Computed values

B2 GaCo (110), 4.1 Å thick film / GGA-PBEsol (remark: doubtful: it includes the strain energy of another functional's geometry) / surface energy: 2.0 J/m²
MgAl2 (space group P-3m1), (11-20) surface, 5.9 Å film / SevenNet-l3i5 (machine-learned potential) / surface energy: 0.6 J/m²
MnNiP (space group Pnma), (010) surface, 6.9 Å film / GGA-PBE / surface energy: 1.7 J/m²
Si2 Sn1 (110) (space group I41/amd), 5.2 Å thick film / PET-OMAD-S (machine-learned potential) / surface energy: 1.1 J/m²